compound; system; method; remark; C_Q(¹¹⁵In) [MHz]; asymmetry parameter η of the electric field gradient tensor
amorphous In-Zn mixed oxide with a molar In-to-Zn ratio of 1:1; "In atom (bonded to 6 O; 3.99 Å from the defect) at interstitial H (charge -1; as a hydroxyl; nearest metals Zn at 2.5 Å, Zn at 2.5 Å, In at 2.6 Å, In at 2.9 Å and In at 3.1 Å)"; r²SCAN; "such values missed their lab check, which had only other elements; a learned potential made the glass; it may ionize in a larger cell; metals trap two of the electrons, and in HSE06 such forms are almost never as stable as charge +1; includes a lasting rearrangement of the glass"; 208; 0.27